{"compound": "PrRu2Ge2", "space_group": "I4/mmm", "method": "r²SCAN", "mean Bader basin volume (Pr) [Å³]": 20.0, "mean Bader basin volume (Ru) [Å³]": 19.0, "mean Bader basin volume (Ge) [Å³]": 17.2}
{"compound": "Au2PuBr6", "space_group": "C2/c", "method": "r2SCAN+rVV10", "mean Bader basin volume (Au) [Å³]": 27.0, "mean Bader basin volume (Pu) [Å³]": 19.7, "mean Bader basin volume (Br) [Å³]": 34.9}
{"compound": "Li6GeO4Br2", "space_group": "F-43m", "method": "r²SCAN", "mean Bader basin volume (Li) [Å³]": 3.4, "mean Bader basin volume (Ge) [Å³]": 7.9, "mean Bader basin volume (O) [Å³]": 18.4, "mean Bader basin volume (Br) [Å³]": 37.5}
{"compound": "KNaCrO4", "space_group": "P3m1", "method": "r²SCAN", "mean Bader basin volume (K) [Å³]": 18.8, "mean Bader basin volume (Na) [Å³]": 9.0, "mean Bader basin volume (Cr) [Å³]": 7.1, "mean Bader basin volume (O) [Å³]": 17.6}
{"compound": "La2AlSi", "space_group": "Pmc2_1", "method": "r²SCAN", "mean Bader basin volume (Al) [Å³]": 24.0}
{"compound": "Ca4Zn3F14", "space_group": "P-62m", "method": "r²SCAN", "mean Bader basin volume (Ca) [Å³]": 11.5, "mean Bader basin volume (Zn) [Å³]": 8.2, "mean Bader basin volume (F) [Å³]": 12.8}
{"compound": "La2Co2Ni", "space_group": "C2/m", "method": "r²SCAN", "mean Bader basin volume (La) [Å³]": 22.5, "mean Bader basin volume (Co) [Å³]": 17.4, "mean Bader basin volume (Ni) [Å³]": 18.1}
{"compound": "Zr6As2O", "space_group": "C2/m", "method": "r²SCAN", "mean Bader basin volume (Zr) [Å³]": 18.0, "mean Bader basin volume (As) [Å³]": 23.9, "mean Bader basin volume (O) [Å³]": 10.8}
{"compound": "LaPdAgAu", "space_group": "R3m", "method": "r²SCAN", "mean Bader basin volume (La) [Å³]": 21.7, "mean Bader basin volume (Pd) [Å³]": 22.2, "mean Bader basin volume (Ag) [Å³]": 20.0, "mean Bader basin volume (Au) [Å³]": 25.4}
{"compound": "Ba2CaCu4O8", "space_group": "Cmmm", "method": "r²SCAN", "mean Bader basin volume (Ba) [Å³]": 21.8, "mean Bader basin volume (Ca) [Å³]": 11.0, "mean Bader basin volume (Cu) [Å³]": 11.1, "mean Bader basin volume (O) [Å³]": 12.7}
{"compound": "langasite-type Ba3Ga2Ge4O14", "method": "r²SCAN", "mean Bader basin volume (Ba) [Å³]": 23.7, "mean Bader basin volume (Ga) [Å³]": 9.0, "mean Bader basin volume (Ge) [Å³]": 7.2, "mean Bader basin volume (O) [Å³]": 14.6}
{"compound": "CeYO2Te", "space_group": "I4mm", "method": "r²SCAN", "mean Bader basin volume (Ce) [Å³]": 19.1, "mean Bader basin volume (Y) [Å³]": 14.3, "mean Bader basin volume (O) [Å³]": 13.3, "mean Bader basin volume (Te) [Å³]": 41.7}